Simulation summary

[HISS] orthorhombic HgZr2N [Cmcm], on the lattice of Zr2ZnN: calculated band gap = 0.00 eV
[SCAN+rVV10] cubic Sc4Sb3Se [Pm-3m]: calculated band gap = 0.00 eV
[HSE06] orthorhombic B2NP [Pmc21], -1.2% biaxial strain in the (100) plane: calculated band gap = 1.83 eV
[TASK] monoclinic SnLa4Ge3 [Cm]: calculated band gap = 0.00 eV
[HSE06+D3(BJ)] monoclinic Au4H4SeS3 [Cm]: calculated band gap = 2.64 eV
[LDA] monoclinic InCr2Y6N3 [C2/m] (remark: not the ground state): calculated band gap = 0.00 eV
[r²SCAN] In2SbGaAlAs5 [Cm], +3% uniaxial strain along [001]: calculated band gap = 0.36 eV
[r²SCAN+rVV10] monoclinic Cr5Ti [C2/m], -2.4% biaxial strain in the (010) plane: calculated band gap = 0.00 eV